Computed values

IGZO, O knock-on, layered Ga/Zn-ordered phase, b < a < c, coordinated to 1 Ga + 3 In, 182 atoms, T = 0 K, direction [-1 0.49 -0.37] at 60° to the closest bond, passing 0.8 Å from the Zn atom 3.7 Å along the path by r²SCAN molecular dynamics → maximum displacement of the primary knock-on atom after a recoil of 11.9 eV 2.17 Å, maximum displacement of the primary knock-on atom after a recoil of 14.3 eV 2.41 Å, maximum displacement of the primary knock-on atom after a recoil of 17.2 eV 2.61 Å, maximum displacement of the primary knock-on atom after a recoil of 18.8 eV 2.75 Å
silica, Si knock-on, α-quartz type, 4-fold O coordination, 180 atoms per supercell, 0 K, knock-on about 3° off [10-10], at 50° to the vector to a bonded atom, aimed 1.0 Å wide of the O atom 4.0 Å downrange by r²SCAN molecular dynamics → maximum displacement of the primary knock-on atom after a recoil of 11.9 eV 1.44 Å, maximum displacement of the primary knock-on atom after a recoil of 14.3 eV 1.75 Å, maximum displacement of the primary knock-on atom after a recoil of 17.2 eV 2.02 Å, maximum displacement of the primary knock-on atom after a recoil of 20.6 eV 2.30 Å, maximum displacement of the primary knock-on atom after a recoil of 24.8 eV 2.71 Å, maximum displacement of the primary knock-on atom after a recoil of 29.7 eV 3.07 Å
AlF3, recoiling Al atom, α-AlF3 structure, bonded to 6 F, 176-atom cell at 0 K, kicked along [-0.73 1 -0.27 0.68], 43° from pointing at a bonded neighbour, on a line that passes 0.8 Å from the F atom 3.6 Å ahead by r²SCAN molecular dynamics → maximum displacement of the primary knock-on atom after a recoil of 11.9 eV 1.35 Å, maximum displacement of the primary knock-on atom after a recoil of 14.3 eV 1.76 Å, maximum displacement of the primary knock-on atom after a recoil of 17.2 eV 2.03 Å, maximum displacement of the primary knock-on atom after a recoil of 20.6 eV 2.33 Å, maximum displacement of the primary knock-on atom after a recoil of 24.8 eV 3.22 Å, maximum displacement of the primary knock-on atom after a recoil of 27.1 eV 3.46 Å
tungsten diselenide, W knock-on, 2H structure, 6-fold Se coordination, 150 atoms per simulation cell, 0 K, r2SCAN+rVV10 lattice, initial velocity ≈3° from [0001] and 48° from one of the atom's outgoing bond vectors, along a line missing the Se 4.9 Å ahead by 0.2 Å by r²SCAN molecular dynamics → maximum displacement of the primary knock-on atom after a recoil of 6.91 eV 0.85 Å, maximum displacement of the primary knock-on atom after a recoil of 11.9 eV 1.28 Å, maximum displacement of the primary knock-on atom after a recoil of 14.3 eV 1.57 Å, maximum displacement of the primary knock-on atom after a recoil of 15.7 eV 1.87 Å, maximum displacement of the primary knock-on atom after a recoil of 17.2 eV 2.97 Å
ordered In$_{0.5}$Ga$_{0.5}$As, In knock-on, CuAu-ordered zinc blende, PKA bonded to 4 As, 144-atom supercell, 0 K, recoil ≈3° off [100], 56° from the nearest bond direction, impact parameter 1.9 Å to the As atom 4.5 Å ahead by r²SCAN molecular dynamics → maximum displacement of the primary knock-on atom after a recoil of 18.8 eV 5.93 Å, maximum displacement of the primary knock-on atom after a recoil of 20.6 eV 6.24 Å
antimony telluride, Te knock-on, tetradymite structure, PKA bonded to 3 Sb, 140-atom supercell at 0 K, r2SCAN+rVV10 lattice, recoil about 3° off a bond axis, pointing toward that neighbour, 3° from the nearest bond direction, 53° from the c axis, impact parameter 0.2 Å with the Sb atom 3.0 Å ahead by r²SCAN molecular dynamics → maximum displacement of the primary knock-on atom after a recoil of 6.91 eV 1.05 Å, maximum displacement of the primary knock-on atom after a recoil of 11.9 eV 1.22 Å, maximum displacement of the primary knock-on atom after a recoil of 17.2 eV 1.34 Å, maximum displacement of the primary knock-on atom after a recoil of 20.6 eV 1.41 Å, maximum displacement of the primary knock-on atom after a recoil of 24.8 eV 1.47 Å, maximum displacement of the primary knock-on atom after a recoil of 29.7 eV 1.53 Å